Computed values

formula  case  method  remark  result
the reaction SiH2I2* → SiH2I* + I* on Si-terminated tetragonal MoSi2(112) precovered with 5.6 I per nm²  1.24 nm² cell  harmonic transition-state theory on RPBE//rev-vdW-DF2  the surface itself rearranges; the layer rearranges into a higher form than its reference, and a lower one may exist; an adsorbed state may be short-lived; the barrier may be far too high, as the path may not begin at the reactant's lowest pose; the search may have missed a lower arrangement of the layer  log10 of the reverse rate constant in s⁻¹ at 300 °C, per site at unit coverages 9.0
CH3OH* → CH3* + OH* on C2H5/Ru(10-15) (C2H5 precoverage = 5.9 nm⁻²)  1.35 nm² of surface per periodic cell  harmonic transition-state theory on RPBE//rev-vdW-DF2  the layer rearranges into a higher form than its reference, and a lower one may exist; the layer rearranges into a lower form than its reference; the layer has a lower arrangement that the search missed; the search may have missed a lower arrangement of the layer  log10 of the reverse rate constant in s⁻¹ at 300 °C, per site at unit coverages -2.8
dissociation of adsorbed H2O2 into 2 adsorbed OH on Mo(110) at a Cp precoverage of 2.3 nm⁻²  1.75 nm² of surface per periodic cell  harmonic transition-state theory on rev-vdW-DF2  this method missed its lab check on clean surfaces' barriers; no saddle, as the path falls straight to the products; may be too fast, as any rise to the separated fragments isn't counted; a reactant or product has no intact minimum  log10 of the reverse rate constant in s⁻¹ at 300 °C, per site at unit coverages -30.5
H2O* + F* → HF* + OH* on Rh(111) predosed to 11.9 F per nm²  1.01 nm² of surface per periodic cell  harmonic transition-state theory on rev-vdW-DF2  this method missed its lab check on clean surfaces' barriers; an adsorbed state may be short-lived; the barrier may be too low, as DFT didn't follow the whole path  log10 of the reverse rate constant in s⁻¹ at 300 °C, per site at unit coverages 2.9
CCCC(CF2)O(ads) → CCCC(CF)O(ads) + F(ads) on Al/Cu-terminated η2-CuAl(001) in the b < c < a axis setting  -  harmonic transition-state theory on RPBE//rev-vdW-DF2  the surface itself rearranges; the saddle has no imaginary mode on a rigid slab; the saddle is mainly another motion than the bond's breaking  log10 of the reverse rate constant in s⁻¹ at 300 °C, per site at unit coverages -4.3
the reaction Ir(cod)(Cp)* → Ir(Cp)* + cod* on Ir(211)  cod: 1,5-cyclooctadiene  harmonic transition-state theory on optB88-vdW//rev-vdW-DF2  the same calculation in rev-vdW-DF2 missed its lab check on barriers; the barrier may be far too high, as the path may not begin at the reactant's lowest pose; only an estimate, as no saddle converged  log10 of the reverse rate constant in s⁻¹ at 300 °C, per site at unit coverages -39.2; log10 of the reactive sticking probability at 300 °C -8.8
N loss from HCN* to give CH* and N* on the Si-terminated (112) facet of tetragonal-phase WSi2 already covered by 12.1 N adatoms per nm²  1.24 nm² of surface per periodic cell  harmonic transition-state theory on RPBE//rev-vdW-DF2  the surface itself rearranges; the layer rearranges into a higher form than its reference, and a lower one may exist; the layer has a lower arrangement that the search missed; the barrier may be too high, as the path starts above the reactants' lowest state; the saddle has no imaginary mode on a rigid slab; counts from the reactant's rearranged layer; the top may be too high, as its layer is in a higher form than the reactant's; may include a further rebuilding of the surface; a lower path, on which other bonds change too, may exist; the barrier may be too low, as DFT didn't follow the whole path  log10 of the reverse rate constant in s⁻¹ at 300 °C, per site at unit coverages -4.8